| formula | system | method | remark | result |
|---|---|---|---|---|
| oxygen vacancy (V_O) in amorphous indium gallium zinc oxide with In:Ga:Zn = 1:2:1 | 171-atom sample no. 4 | DD-PBE0 | a learned potential made the glass; not checked against measurements; corrected for the glass's own relaxation | minimax barrier for long-range diffusion starting at the lowest-energy site, charge state +2 1.87 eV |
| interstitial H in amorphous InGaZnO4 | 168-atom sample no. 4 | HISS | a learned potential made the glass; the activation energy is too high, to judge by measurements | minimax barrier for long-range diffusion starting at the lowest-energy site, charge state +1 1.70 eV |
| interstitial H in amorphous In-Ga-Zn oxide (In:Ga:Zn = 3:1:2) | 168-atom sample no. 1 | HSE06 (relaxed in HSE06) | a learned potential made the glass; the activation energy is too high, to judge by measurements | minimax barrier for long-range diffusion starting at the lowest-energy site, charge state +1 1.08 eV |
| an O vacancy in amorphous In-Ga-Zn oxide (In:Ga:Zn = 4:1:1) | 174-atom sample no. 3 | HSE06 (relaxed in HSE06) | a learned potential made the glass; not checked against measurements | minimax barrier for long-range diffusion starting at the lowest-energy site, charge state +2 1.04 eV |